We ran r²SCAN on the aluminum nitride (000-1)–Ag3In interface and found that its interfacial energy σ is 1.76 J m-2.

We ran r²SCAN on Sc3RuC4 on InAlAs2(001) and found that its interfacial energy σ is -0.16 J m-2.

We ran r²SCAN on the germanium (110)–HfW2 interface and found that its interfacial energy σ is 0.37 J m-2.

We ran r²SCAN on the SiGe (100)–dihafnium silicide interface and found that its interfacial energy σ is 1.13 J m-2.